Simulation summary

HSE06@PBE predicts that a (112̄0) slab of BaCd₂P₂ [P3̄m1] (film thickness 8.9 Å) has an E_vac − E_CBM of 2.87 eV. LDA gives a free-standing 2D crystal of 1T-Se₂Sn [P3̄m1] (2L) an E_vac − E_CBM of 5.44 eV. Experiment gives Se2Sn (P-3m1) an electron affinity of 5.18 eV (n-type). PBE predicts that the (110) surface of ScInN2 [P4/mmm] (11.4 Å film) has an E_vac − E_CBM of 3.68 eV. PBE predicts that a (010) slab of brookite O₂Ti (film thickness 4.6 Å) has an E_vac − E_CBM of 4.72 eV. As measured, O2Ti (phase not stated) has an electron affinity of 3.9 eV. WC predicts that a (100) slab of LaNbO₈Si₂ [I4̄m2] (film thickness 6.9 Å) has an E_vac − E_CBM of 4.74 eV. PBE predicts that the (111) surface of SrH2 [Fm-3m] (16.9 Å film) has an E_vac − E_CBM of 2.72 eV. r2SCAN gives a (112̄0) slab of As₂In₃P [P3m1] (film thickness 8.5 Å) an E_vac − E_CBM of 3.90 eV. r2SCAN predicts that a (100) slab of Cd₅S₂Se₂Te [I4̄m2] (film thickness 4.3 Å) has an E_vac − E_CBM of 3.70 eV. HSE06@PBE predicts that a free-standing 2D crystal of Bi₄S₂Sb₂Te₇ has an E_vac − E_CBM of 4.31 eV. PBE gives a (010) slab of monoclinic HfO₂ (film thickness 7.8 Å) an E_vac − E_CBM of 1.92 eV. In experiments on HfO2 (phase not stated), the electron affinity is 2.5 eV. HSE06 gives a sheet of BN [P-6m2] (3 layers) an E_vac − E_CBM of 0.86 eV. In the lab, BN (cubic, F-43m) shows an electron affinity of -0.3 eV. PBE+D3(BJ) gives a free-standing 2D crystal of ordered InSe₀.₅S₀.₅ [P6₃mc] (2L) (remark: doubtful) an E_vac − E_CBM of 4.51 eV. HSE06@PBE gives the (11-20) surface of ZnGaPS [R3m] (5.7 Å film) an E_vac − E_CBM of 4.27 eV. r2SCAN predicts that a (112̄0) slab of C₂K₂Pt [P3̄m1] (film thickness 5.1 Å) has an E_vac − E_CBM of 0.35 eV. HSE06@PBE predicts that the (110) surface of HfSnO4 [C2/m] (11.3 Å film) has an E_vac − E_CBM of 4.54 eV. HSE06@PBE predicts that a free-standing 2D crystal of BP [P6̄m2] (2L) (remark: doubtful) has an E_vac − E_CBM of 4.34 eV.